DFT results

When Pb2Na2S3 (C2/m) is calculated with r2SCAN, the calculated smallest direct gap is 1.662 eV.